DFT results

FrMn(HSO4)(SO4)·2H2O in #1 by r2SCAN+U → volume 12.8 Å³ per atom
K2LiSrBr5 in #36 by r2SCAN+rVV10 → hole mass (along c) 2.1 m_e, hole mass (along a) 3.1 m_e, hole mass (along b) 25 m_e
Mn3NiRh12 in #123 by DFT-r2SCAN → electrons per atom (filled shells, Mn 3d) 5.5, band centre from the Fermi level (filled shells, Mn 3d) -2.86 eV, electrons per atom (filled shells, Ni 3d) 8.7, band centre from the Fermi level (filled shells, Ni 3d) -2.34 eV, electrons per atom (filled shells, Rh 4d) 8.2, band centre from the Fermi level (filled shells, Rh 4d) -2.89 eV
La2As4O9 in #2 by DFT-r2SCAN → distance to the next valence band 0.09 eV
PbCu2(SeO3)2Br2 in #63 by DFT-r2SCAN → hole mass (along b) 0.98 m_e, hole mass (along c) 1.6 m_e, hole mass (along a) 3.0 m_e
Na2CaFeO4 in #82 by r2SCAN+U → magnetic moment 0.00 μB per atom
Ag2V2O7 in #12 by DFT-r2SCAN → electrons per atom (filled shells, Ag 4d) 9.4, band centre from the valence band top (filled shells, Ag 4d) -2.76 eV, electrons per atom (filled shells, V 3d) 2.9, band centre from the valence band top (filled shells, V 3d) -3.81 eV, electrons per atom (filled shells, O 2p) 4.8, band centre from the valence band top (filled shells, O 2p) -3.06 eV
Rb2Y2USe6 in C2/m by r2SCAN+rVV10 → volume 32.8 Å³ per atom
Y6Ir5 in #71 by DFT-r2SCAN → states at the Fermi level per eV per atom of its element (Y 4d) 0.40, states at the Fermi level per eV per atom of its element (Ir 5d) 0.21
Y2ScPtAu2In3 in #38 by DFT-r2SCAN → electrons per atom (filled shells, Au 5d) 9.5, band centre from the Fermi level (filled shells, Au 5d) -5.16 eV, electrons per atom (filled shells, In 5s) 1.2, band centre from the Fermi level (filled shells, In 5s) -5.99 eV, electrons per atom (filled shells, In 5p) 2.4, band centre from the Fermi level (filled shells, In 5p) -2.73 eV
PtAu7 in #225 by DFT-r2SCAN (remark: metallic, and in good metals electrons carry most of the heat) → electronic thermal conductivity by Wiedemann Franz at 300 K 200 W/(m K), bulk over shear modulus 6.24, longitudinal sound speed 3.27 km/s, transverse sound speed 1.19 km/s, mean sound speed 1.35 km/s, Debye temperature 156 K, minimum lattice thermal conductivity 0.47 W/(m K)
LiVO2 in #12 by r2SCAN+U → mean Bader basin volume (Li) 2.9 Å³, mean Bader basin volume (V) 7.6 Å³, mean Bader basin volume (O) 12.6 Å³
K2MnPO3F4 in #14 by r2SCAN+U → field gradient Vzz (P) 7.93 ×10²¹ V/m², field gradient's asymmetry (P) 0.54
Y4ScAl2 in #166 by DFT-r2SCAN → unscreened plasma energy of free electrons 2.60 eV, least unscreened plasma energy over polarisations 2.47 eV, lowest plasmon 12.79 eV, plasmonic quality −ε1/ε2 at 633 nm 0.15, sunlight absorbed by an opaque piece 47 %, daylight through a 10 nm film 34 %
Sr2Ni3AuSb4 in #115 by DFT-r2SCAN → width of hyperbolic range 0.00 eV, mean interband ε2 from 800 to 2500 nm 30
Ta5Ru6Sn in #10 by DFT-r2SCAN → states at Fermi level with spin-orbit coupling 0.54 per eV per atom